Calculated properties

karelianite (V₂O₃) by LDA (remark: doubtful) -> density of states within about 0.2 eV of the Fermi level 0.441 states/eV per atom, spin polarisation near the Fermi level 1.56 %
Ag2GeS3 in Cc by optB88-vdW -> formation energy -0.3 eV/atom; vs measured: Ag2GeS3 (Cmc21): formation enthalpy = -198 kJ/mol (298 K, EMF)
Li₄Rh₂MgPb in R3m by MACE-MPA-0 (machine-learned potential) -> volume 16 Å³/atom
WAl in R-3m, on the lattice of TiAl by PBE -> mean distance to the nearest neighbour 2.866 Å, mean distance from the W site to its 12 nearest neighbours 2.874 Å